Calculated properties

Q: What does r2SCAN molecular dynamics give for one impact of a neutral 5 eV Cl atom on rearranged form of amorphous SiO2 with F (incident along the normal, aimed at a point 0.1 Å from the highest Si atom, on a line that passes 0.89 Å from F 0.8 Å above the top and 0.10 Å from Si 0.4 Å below the top, slab at 0 K) (remark: one trajectory, not a mean; a learned potential made the glass)?
A: The greatest recoil energy of any of the slab's F atoms is 2.27 eV.

Task: estimate the r2SCAN molecular dynamics result for one impact of a neutral 25 eV Ar atom on HfO2(-111) (monoclinic, fluorinated, 18.3 F/nm²) (incident along the normal, aimed at a point 0.1 Å from the middle of the widest gap between the top atoms, on a line that passes 1.73 Å from F 1.0 Å above the top and 1.85 Å from F 0.3 Å above the top, slab at 0 K) (remark: one trajectory, not a mean).
Answer: greatest recoil energy of any of the slab's F atoms 2.70 eV